Simulation summary

rock-salt MgO with 1 Li on Mg sites and 1 F on O sites in a 16-formula-unit supercell, lowest arrangement found, stress-free, space group I4mm | r2SCAN+rVV10 (remark: not checked against measurements) | effective number of neighbours coordinating lithium 5.7 | largest lithium shift from the ideal position 0.14 Å | largest oxygen shift from the ideal position 0.04 Å | largest fluorine shift from the ideal position 0.05 Å